DFT results

Formula & Space group & Theory & Result \\
\hline
MnCl$_2$·2H$_2$O & C2/m & r²SCAN+U+rVV10 & main component V$_{zz}$ of the EFG tensor at Cl -3.68 ×10²¹ V/m²; Cl-site field-gradient asymmetry parameter 0.89; Cl NQCC (absolute value) 7.28 MHz; highest NQR transition frequency for Cl 4.09 MHz \\
La5Sb4S & Immm & r²SCAN+rVV10 & bandwidth of hyperbolic dispersion 0.00 eV; average interband ε₂ between 800 and 2500 nm 3.1 \\